Computed values

H-covered GaN(0001)-2×2 with N adatoms, reaction H* + H* → H2(g) (recombinative desorption) at an adatom and the nearest rest atom (N-H and Ga-H), 1.05 nm² cell
functional: r2SCAN+rVV10
H-H distance at the transition state (a bond that the reaction forms): 0.89 Å
N-H distance at the transition state (a bond that the reaction breaks): 1.63 Å
Ga-H distance at the transition state (a bond that the reaction breaks): 2.21 Å
lower bound on the transition state's imaginary frequency: 577 cm-1

Ge(001)-(2×1):H surface, apart from the reacting sites, reaction SiH3* + H* → SiH2* + H2(g) (elimination from an adsorbed fragment; the group's H leaves with the other site's H) at neighbouring atoms of two dimers in one row (Ge-SiH3 and Ge-H), surface supercell of 2.56 nm²
functional: r2SCAN+rVV10
H-H distance at the transition state (a bond that the reaction forms): 0.77 Å
Si-H distance at the transition state (a bond that the reaction breaks): 2.08 Å
Ge-H distance at the transition state (a bond that the reaction breaks): 3.18 Å
lower bound on the transition state's imaginary frequency: 75 cm-1

α-cristobalite SiO2(101) with 4.9 single silanols per nm², reaction O-SiH3* + H2O2 → O-SiH2(OOH)* + H2 (co-reactant's ligand exchange; following O-H* + SiH3(NiPr2) → O-SiH3* + HNiPr2; the grafted Si is bonded to one O of the surface), 1.63 nm² cell
functional: r2SCAN+rVV10
H-H distance at the transition state (a bond that the reaction forms): 0.90 Å
Si-O distance at the transition state (a bond that the reaction forms): 2.78 Å
O-H distance at the transition state (a bond that the reaction breaks): 1.35 Å
Si-H distance at the transition state (a bond that the reaction breaks): 1.82 Å
lower bound on the transition state's imaginary frequency: 572 cm-1

H/Si0.5Ge0.5(100)-(2×1) (two H per dimer, one on each atom), reaction Si-H* + GeH4 → Si-GeH3* + H2, supercell area of 1.22 nm²
functional: r2SCAN+rVV10
remark: one random arrangement of the alloy; other bonds change too
H-H distance at the transition state (a bond that the reaction forms): 0.82 Å
Ge-Si distance at the transition state (a bond that the reaction forms): 3.83 Å
Si-H distance at the transition state (a bond that the reaction breaks): 2.26 Å
Ge-H distance at the transition state (a bond that the reaction breaks): 2.12 Å
lower bound on the transition state's imaginary frequency: 414 cm-1

otherwise Cl-passivated Si(001)-2×1 surface with rebonded SB steps, reaction H* + H* → H2(g) (recombinative desorption) at two neighbouring rebonded atoms at a step's foot (Si-H and Si-H), surface supercell of 4.73 nm²
functional: r2SCAN+rVV10
H-H distance at the transition state (a bond that the reaction forms): 0.79 Å
Si-H distance at the transition state (a bond that the reaction breaks, shorter of two): 2.30 Å
Si-H distance at the transition state (a bond that the reaction breaks, longer of two): 2.31 Å
lower bound on the transition state's imaginary frequency: 301 cm-1

hydrogen-terminated Si(001)-2×1 surface with one carbon atom on the nearest equivalent top-layer site that is not bonded to the reacting site, reaction H* + H* → H2(g) (recombinative desorption) at the two atoms of one dimer (Si-H and Si-H), surface supercell of 2.36 nm²
functional: r2SCAN+rVV10
H-H distance at the transition state (a bond that the reaction forms): 0.95 Å
Si-H distance at the transition state (a bond that the reaction breaks, shorter of two): 1.69 Å
Si-H distance at the transition state (a bond that the reaction breaks, longer of two): 2.15 Å
lower bound on the transition state's imaginary frequency: 780 cm-1